Compound & Space group & System & observed & Method & Result \\
\hline
Sr(N3)2 (strontium azide) & Fddd, no. 70 & - & density = 2.73 g/cm³ & DFT-r2SCAN & volumetric mass density 2.73 g/cc; signed distance to the hull of all other phases (positive above) 37 meV per atom; cohesive energy 4.59 eV per atom \\
RbMnCoH6 & Imma, no. 74 & transition: Curie & - & r2SCAN linear response & θ_CW (linear response) -10 K; spin-wave bandwidth (linear response) 1616 meV; magnon stiffness (linear response) 114 meV Å² \\